First-principles data

According to r2SCAN+rVV10, the band of the Si-O stretch of OH bonded to Hf and Si (one mode per cell) at the reacting site after the step O-Hf(OMe)3* + H2S → O-Hf(OMe)2(SH)* + MeOH (earlier: Hf(OMe)4 monomer binds at O-H and loses OMe as MeOH) on hydroxylated (101) face of α-cristobalite SiO2 with 4.9 OH nm⁻² present as single silanols (1.6 nm² surface cell) (remark: the product may have lower forms; less sure, as it couples to atoms that were held) has a share of the named motion in the band of 74 %.